Computed values

the reaction AlCpI* → AlI* + (Cp)* on Al-terminated D023-ZrAl3(110); rev-vdW-DF2; aluminum-carbon distance in the activated complex (bond being broken): 2.61 angstrom; abs(ν_imag) at the TS, rigid slab: 24 cm-1; Bader charge on the adsorbate in the transition state (net): -0.95 e; ΔZPE‡ (forward): -0.03 eV
decomposition of adsorbed Al(CH3)3 to adsorbed Al(CH3)2 and adsorbed CH3 on Mo(321) with 6.3 preadsorbed Br atoms per nm², slab area 1.11 × 10⁻¹⁴ cm² per cell; rev-vdW-DF2; aluminum-carbon distance in the activated complex (bond being broken): 2.60 angstrom; abs(ν_imag) at the TS, rigid slab: 46 cm-1; Bader charge on the adsorbate in the transition state (net): -0.16 e; ΔZPE‡ (forward): -0.01 eV
reaction Al(CH3)3* → Al(CH3)2* + CH3* on Al-terminated RuAl(100) precovered with 1.9 dmbd per nm², 1.61 nm² cell, dmbd: 2,3-dimethylbutadiene; rev-vdW-DF2; aluminum-carbon distance in the activated complex (bond being broken): 3.60 angstrom; abs(ν_imag) at the TS, rigid slab: 182 cm-1; Bader charge on the adsorbate in the transition state (net): -0.40 e; ΔZPE‡ (forward): -0.06 eV